P21/c MoO2(010) on Pm-3m ScRh3(111) by r2SCAN+rVV10 => work of interfacial separation 3.03 J/m^2, shortest distance across the interface 2.08 Å, contact potential difference (CPD) 1.84 eV
Cr$_{2}$O$_{3}$ (0001) [R$\bar{3}$c] grown on Al$_{2}$O$_{3}$ (0001) [R$\bar{3}$c] by r2SCAN+rVV10 => work of interfacial separation 4.31 J/m^2, shortest distance across the interface 1.96 Å, interface dipole Δ -0.478 eV